DFT results

Formula & System & Method & Remark & Size of the vacuum-level shift from one face to the other [eV] & Ionization potential change ΔI compared with the bare slab (bulk valence band top to vacuum level, both faces averaged) [eV] \\
\hline
M-phase (P21/c) Hf0.5Zr0.5O2 (010) film with 6 layers of metal ions and vacuum on both sides & Hf and Zr in alternate planes, with 4 H2O taken up on each face per 27 Å² cell & r2SCAN+rVV10 & not checked against measurements; some molecules are loosely bound and turn easily; sensitive to the arrangement of H & 1.18 & -1.94 \\